| compound | symmetry | system | method | remark | result |
|---|---|---|---|---|---|
| gaseous ScCl2(OiPr) | - | name: dichloro(isopropoxo)scandium | binary-encounter-Bethe (BEB) theory on Hartree-Fock orbitals with an ωB97M-V threshold | not checked against measurements; Hartree-Fock's electronic state may differ from DFT's | electron collisional ionisation rate coefficient in a Maxwellian plasma with kT_e = 2 eV 2.6e-16 m³/s; electron collisional ionisation rate coefficient in a Maxwellian plasma with kT_e = 3 eV 2.7e-15 m³/s; electron collisional ionisation rate coefficient in a Maxwellian plasma with kT_e = 5 eV 2.1e-14 m³/s; electron collisional ionisation rate coefficient in a Maxwellian plasma with kT_e = 10 eV 1.2e-13 m³/s |
| one Cu adatom on Si(111):Cl (one Cl on each surface Si) | - | - | r2SCAN+rVV10 | - | nearest-neighbor Cl distance at the lowest-energy site 2.31 Å; elevation above the unadsorbed surface's outermost atom at the energetically lowest site -0.47 Å; adatom local spin magnetic moment, magnitude, by Hirshfeld analysis at the energetically most favorable site 0.03 Bohr magnetons |
| c-BN | - | As incorporated on the B sublattice | r2SCAN with HSE06 band edges | an unsure finite-size correction | zero-phonon line for hole capture in charge state +1 3.98 eV; Franck–Condon relaxation energy on hole trapping by the +1 charge state 1.36 eV; mean energy of the phonons coupled to hole capture by a centre of charge +1 96 meV; Huang–Rhys factor (lower bound) for hole capture in the +1 charge state 14.2; classical activation energy for non-radiative capture of a hole by the defect with charge +1 1.26 eV; photoluminescence linewidth at 300 K for recombination of a valence-band hole with the defect in charge state +1 0.87 eV |
| the gas-phase reaction AlCl2(NHEt) → AlCl2(NH2) + C2H4 | - | - | r2SCAN-D4//PBE0-D3(BJ) | not checked against measurements | ΔH‡ (298 K), one step 300.8 kJ mol⁻¹ |
| a shorted capacitor of polar (Pca21) Hf0.5Zr0.5O2 (001) between W(110) electrodes | - | 8 cation planes thick, ordered alloy, bcc W strained to fit the film, abrupt single-domain model, polarization counted from cubic fluorite, with Ti in place of all the outermost cations at its top interface, polarized toward the top interface | PBEsol with a finer k-mesh on r2SCAN+rVV10 geometries | the same calculation in HSE06 missed its lab check | electron Schottky barrier height with polarization pointing away from the interface 1.45 eV; φBn at the interface where P points from the film into the electrode 1.68 eV; hole injection barrier at the electrode from which the polarization points away 2.61 eV; Φp (P pointing toward the interface) 2.38 eV |
| the reaction CH2CH* → CH2* + CH* on N-terminated ε-TaN(10-11) | - | - | harmonic transition-state theory on rev-vdW-DF2 | this method missed its lab check on barriers | log10 of the forward rate constant in s⁻¹ at 200 °C 1.4; log10 of the forward rate constant in s⁻¹ at 300 °C 3.5; log10 of the forward rate constant in s⁻¹ at 400 °C 5.1; log10 of the reverse rate constant in s⁻¹ at 300 °C, per site at unit coverages -2.4 |
| Cu2O(100) slab with 5.6 bridge-bonded OH per nm² (native Cu oxide model) | - | reaction O-H* + Ru(dmpd)2 → O-Ru(dmpd)* + Hdmpd (Ru(dmpd)2 = bis(2,4-dimethylpentadienyl)ruthenium), 1.43 nm² cell, gas at 10 Pa | transition-state theory on optB88-vdW//r2SCAN+rVV10 | not checked against measurements | Ea for desorption of the gaseous product (Arrhenius, 250 °C) 0.95 eV; 250 °C desorption rate constant of the gaseous product, as log10(k/s⁻¹) 10.3 |
| HCN* on Al-terminated RuAl(100) | - | - | rev-vdW-DF2 | this method missed its lab check on binding energies | harmonic Gibbs free energy of adsorption at 10 Pa and 200 °C -0.26 eV; harmonic Gibbs free energy of adsorption at 10 Pa and 300 °C 0.01 eV; harmonic Gibbs free energy of adsorption at 10 Pa and 400 °C 0.27 eV |
| α-cristobalite SiO2(101) with 4.9 single silanols per nm² | - | surface O atom (bonded to H and Si, and to Zn of the adsorbate; 0.1 Å below the adsorbate-free surface's top heavy atom) beside the adsorbed product of the step Zn-O-H* + Hf(NMe2)4 → Zn-O-Hf(NMe2)3* + HNMe2 (earlier: ZnMe2 binds at O-H and loses Me as CH4, then H2O replaces the grafted group's Me with OH, releasing CH4), coverage 0.61 per nm² | r2SCAN on r2SCAN+rVV10 geometries | the product may have lower forms | ground-state Bader charge of O -1.48 e; Bader charge of O with the core hole (hole charge included) -1.04 e |
| CO* on Al-terminated Al3Ti(110) | - | - | rev-vdW-DF2 | - | ZPE change on adsorption 0.06 eV; net QTAIM charge on the adsorbate -0.76 e; adsorbate-induced work function change, one adsorbate per 1.4 nm² 0.17 eV; highest harmonic vibrational frequency of the adsorbate 1777 1/cm |
| cubic Cu | Fm-3m | N in an interstitial site at the coherent twin boundary with (111) twin plane | PBEsol on r2SCAN geometries | not checked against measurements | segregation energy at the lowest-energy site in the fault (negative = bound) -0.120 eV |
| the reaction SiClN(CH3)2* → N(CH3)2* + SiCl* on Si-terminated MnP-type RhSi(011) (axes b < a < c) | - | - | rev-vdW-DF2 | - | N–Si distance in the transition state, breaking bond 2.64 Å; abs(ν_imag) at the TS, rigid slab 132 1/cm; net charge on the adsorbate at the saddle point (Bader partitioning) -0.14 e; ΔE_ZPE‡ for the forward reaction -0.05 eV |
| β-Si3N4 (0001) surface with NH2 and NH densities of 6.0 and 6.0 nm⁻², respectively | - | reaction N-SiH2Cl* + NH3 → N-SiH2(NH2)* + HCl (co-reactant's ligand exchange; following N-H* + SiH2Cl2 → N-SiH2Cl* + HCl; the grafted Si is bonded to one NH of the surface), 1.50 nm² cell | HSE06-D3(BJ)//r2SCAN+rVV10 | not checked against measurements | reactant adsorption energy (negative if bound) -0.32 eV; E(separated products) − E(separated reactants) 0.63 eV; E(adsorbed products) − E(separated reactants), before desorption -0.01 eV; desorption energy of the gas-phase product 0.64 eV |
| pristine NiAl (110) facet | - | C atom (bonded to 3 H and C; one of 2 alike) of intact adsorbed AlMe2(OiPr), coverage 1.08 per nm² | r2SCAN+rVV10 | - | bond distance R(C–H) 1.09 Å; C–C bond length 1.51 Å; height above the topmost non-hydrogen atom of the adsorbate-free surface 3.6 Å |
| a-InGaZnO4 with a surface OH coverage of 6.9 per nm² | - | HfCl4 adsorbed, 1.16 nm² cell | r2SCAN+rVV10 | not checked against measurements; includes a rearrangement of the surface; one patch of a glass that a learned potential made; the adsorbed molecule has a nearly broken bond; the slab has a lower form | E_ads of the molecule (negative = bound) -3.34 eV |
| the reaction Mo(CH2CHCH2)Cp(CO)2* + H* → MoCp(CO)2* + CH3CHCH2* on Mo(111) | - | - | harmonic transition-state theory on optB88-vdW//rev-vdW-DF2 | the same calculation in rev-vdW-DF2 missed its lab check on barriers; the path may rise further; only an estimate, as no saddle converged | log₁₀(k1/s⁻¹), forward step, per site with θ = 1 for each adsorbed reactant, T = 200 °C 4.6; log₁₀(k1/s⁻¹), forward step, per site with θ = 1 for each adsorbed reactant, T = 300 °C 6.2; log₁₀(k1/s⁻¹), forward step, per site with θ = 1 for each adsorbed reactant, T = 400 °C 7.4; log10 of the reverse rate constant in s⁻¹ at 300 °C, per site at unit coverages -4.5 |
| splitting of an adsorbed C2H6 molecule into 2 CH3 adspecies on Si/Ti-terminated Ti5Si3(0001) | - | - | RPBE//rev-vdW-DF2 | its magnetic state may differ from rev-vdW-DF2's; the program warned about an electronic state | transition-state energy relative to the gas-phase reactant 2.04 eV |
| NH3 overlayer on HfN(100) with both Hf and N exposed | - | 1.03 nm² cell | harmonic free energies on RPBE//rev-vdW-DF2 | not checked against measurements; rough, and ignores reactions | equilibrium θ under NH3 (10 Pa, 200 °C) 0.0 per nm²; equilibrium θ under NH3 (10 Pa, 300 °C) 0.0 per nm²; equilibrium θ under NH3 (10 Pa, 400 °C) 0.0 per nm² |
| polar orthorhombic (Pca21) HfO2 with La on 12.5% of the cation sites, Ge on 6.25% of the cation sites and compensating vacancies on 3.12% of the O sites | - | stress-free, one quasi-random Hf26La4Ge2O62 cell | r2SCAN+rVV10 | the polar phase is strongly distorted; the cell is held, and may deform if free | effective polar phonon frequency 271 1/cm |
| oxygen interstitial in the subsurface region of CoSi2(111) (Si-terminated) | - | 2.0 O atoms/nm², most stable site up to 2.58 Å deep | rev-vdW-DF2 | this method missed its lab check on pure metals; the thin clean slab is slightly more stable with its upper planes slid | O absorption energy relative to H2O(g) − H2(g) (negative if exothermic) 1.21 eV; energy difference ΔE with respect to O at the surface adsorption site 1.34 eV |
| gas-phase dissociation Ru(chd)(CO)2⁺ → Ru(chd)(CO)⁺ + CO | - | chd: 1,3-cyclohexadiene | ωB97M-V//ωB97X-D3(BJ) | not checked against measurements; far from the other functionals | reaction energy for dissociation at 0 K 1.64 eV |
| amorphous AlF3 | - | reaction Al* + F* + C2H6(g) → Al(C2H5)* + HF(g) at a top Al atom (originally bonded to 5 F), 1.39 nm² cell | r2SCAN+rVV10 | not checked against measurements; one site of one small amorphous model | reaction energy for uptake of the ligand 2.01 eV |
| substitutionally doped 2H-MoS2 (P63/mmc, V on Mo, site fraction 12.5%, N_V = 2.3×10²¹ cm⁻³) | - | bulk layered crystal, periodic array of neutral dopants, at the undoped r2SCAN+rVV10 lattice, no spin-orbit coupling | r2SCAN on r2SCAN+rVV10 geometries | not checked against measurements | energy of the lowest VBM-derived level in the doped crystal relative to the undoped VBM -0.776 eV; spectral weight in the lowest-energy level arising from valence band edge splitting 8 %; change in energy with doping of the next-to-lowest level arising from valence band edge splitting 0.250 eV; spectral weight w of the second-lowest-lying state split from the VB edge 91 % |
| an O vacancy in amorphous Ga-Zn oxide (Ga:Zn = 1:1) | - | 162-atom sample no. 8, Fermi level at the conduction band minimum, against ½O2 | HISS | a learned potential made the glass; not checked against measurements | minimum formation energy among the sites for charge +2 3.57 eV; minimum formation energy among the sites for charge 0 3.34 eV |